According to r2SCAN on HSE06 geometries, the complex formed by C on the Si site and S on the O site (C(Si)–S(O)) in quartz (SiO2) [P3221] (charge +1, spin 1/2, about C1 symmetry, nucleus: O with 2 Si at 1.61 Å, 3.29 Å from the atom with the most spin) has a ¹⁷O NQCC of -5.03 MHz and a net unpaired spin inside the atomic Voronoi polyhedron of 0.018 electrons.

At the r2SCAN level, the complex formed by F on the O site and P on the Si site (F(O)–P(Si)) in zircon-type HfSiO4 (charge -4, C1 symmetry, atom: the defect's P, with 1 O, 1 Si and 1 Hf as neighbours) shows a largest principal self-force constant with all other atoms frozen of 35.9 eV/Å², an on-site force constant along the intermediate principal axis (all other atoms fixed) of 26.0 eV/Å² and an on-site force constant along the softest direction (all other atoms fixed) of 14.5 eV/Å².

At the LDA level, wurtzite GaN with Li on 12.5% of the cation sites and Ti on 25% of the cation sites (stress-free, one quasi-random Ga30Ti12Li6N48 cell, uniform polarization reversal through the layered hexagonal structure) (remark: the same calculation in r2SCAN+rVV10 missed its lab check; real films switch at far lower fields) shows an E_c (intrinsic, max. path slope, forward) of 13.8 MV/cm and an ideal coercive field from the steepest point of the switching energy profile, backward of 15.7 MV/cm.

According to r2SCAN with HSE06 band edges, a P interstitial (P(i)) in MgZn7Se8 [F-43m] (an ordered alloy) (remark: a lower state may be missing; the guest may have taken a host atom's site; a charge may not be stable; a further charge may be stable) has a most positive stable charge state of 3 e.

According to r2SCAN+rVV10, an F atom (bonded to C; F-C 1.34 Å; one of 2 alike) of intact adsorbed hexafluorobutadiene on bare Al(111) slab (coverage 0.91 per nm²) (remark: at best metastable, as a reacted form is lower) has a vertical position with respect to the top non-H surface atom prior to adsorption of 3.6 Å.

According to r2SCAN, the complex formed by B on the Al site and Li on the Al site (B(Al)–Li(Al)) in w-AlN (charge -1, C1 symmetry, atom: the defect's B, with 4 N as neighbours) (remark: further local modes may be missing) has a largest principal self-force constant with all other atoms frozen of 19.1 eV/Å², an on-site force constant along the intermediate principal axis (all other atoms fixed) of 15.9 eV/Å² and an on-site force constant along the softest direction (all other atoms fixed) of 12.0 eV/Å².

According to transition-state theory on r2SCAN+rVV10, the etch step CF4(g) → CF3 (on 1 Au) + F (on 3 Au) (CF4 breaking its C-F bond) on clean Au(111) slab (1.16 nm² cell) (remark: not checked against measurements) has a log10 r (r in s⁻¹ per free site) from the gas phase at 1 Torr, 25 °C of -36.2, a log10 r (r in s⁻¹ per free site) from the gas phase at 1 Torr, 250 °C of -18.5, a log10 r (r in s⁻¹ per free site) from the gas phase at 1 Torr, 600 °C of -8.9, a log10(k/s⁻¹) from the adsorbed state at 25 °C of -29.8, a log10(k/s⁻¹) from the adsorbed state at 250 °C of -10.9 and a log10(k/s⁻¹) from the adsorbed state at 600 °C of -0.8.

At the LC-ωPBE-D3(BJ)/SMD//B3LYP-D4 with no outer waters level, the aqueous conversion of [Mn(C2O4)(OH)(H2O)3]⁻ (octahedral, sextet, ligand bound by 2 carboxyl O) to [Mn(C2O4)(OH)(H2O)2]⁻ (trigonal bipyramidal, sextet, ligand bound by 2 carboxyl O) (balanced by liquid water; ligand, in any protonation state: oxalate) (remark: not checked against measurements) shows a ΔG°(25 °C) of -7.4 kJ/mol.

At the r2SCAN level, Ge segregant at the O-terminated Ir(111)/SiO2(0001) coincidence interface (SiO2 as α-quartz) (substituting for Ir 0.3 Å from the interface plane, one solute atom per 0.83 nm², matched at 13:4 surface cells, rotated by 13.9°, SiO2 strained by -0.4% and -0.4%) (remark: not checked against measurements; an idealized interface, with no sites tried inside the SiO2; the partner has distorted; may depend strongly on the coverage) shows an energy change on moving the solute from a substitutional site in bulk Ir to the segregation site of -1.31 eV.

According to r2SCAN on r2SCAN+rVV10 geometries, a C atom (bonded to H, 2 C and Hf; one of 5 alike) of intact adsorbed HfCp(NMe2)3 on pristine hexagonal La2O3(0001) (coverage 0.83 per nm²) (remark: a little less sure, as it converged slowly) has a net Bader charge of the core-ionized carbon atom, core-hole charge included of -1.27 e and an adsorbate Bader electron gain in the core-hole state (overstates charge transfer) of 0.18.

According to HSE06 on r2SCAN geometries, an O atom (bonded to 2 In and 1 Zn at 1.85 to 2.15 Å) in amorphous In-Zn oxide (In:Zn = 5:1) (defect-free, quenched sample 4) (remark: such values missed their lab check; a learned potential made the glass) has a ¹⁷O C_Q of 3.83 MHz.

According to harmonic transition-state theory on r2SCAN+rVV10//rev-vdW-DF2, the reaction NH2* + O* → NH* + OH* on Mo/Si-terminated tetragonal MoSi2(110) (remark: the same calculation in rev-vdW-DF2 missed its lab check on barriers) has a log10 k_fwd (s⁻¹ per site, unit coverages) at 200 °C of 2.6, a log10 k_fwd (s⁻¹ per site, unit coverages) at 300 °C of 4.4, a log10 k_fwd (s⁻¹ per site, unit coverages) at 400 °C of 5.7 and a base-10 logarithm of the per-site reverse rate constant in s⁻¹ at 300 °C and unit coverages of 4.6.